Computed values

We ran GGA-PBEsol on a (112̄0)-oriented Sc₂YN surface [R3̄m, #166] (9.7 Å film) and found that its density of states within about 0.2 eV of the Fermi level is 1.022 states/eV per atom.
We ran DFT-LDA on WV₂TiN₂ [Imm2, #44] and found that its density of states within about 0.2 eV of the Fermi level is 0.810 states/eV per atom.
We ran DFT-LDA on the (001) surface of NbPtSi [Pnma] (3.7 Å film) and found that its density of states within about 0.2 eV of the Fermi level is 0.763 states/eV per atom.
We ran GGA-PBEsol on a (100) surface slab of AlZn₂CaSi (about 12 Å thick ({100} on the underlying tetragonal axes)) and found that its density of states within about 0.2 eV of the Fermi level is 0.362 states/eV per atom.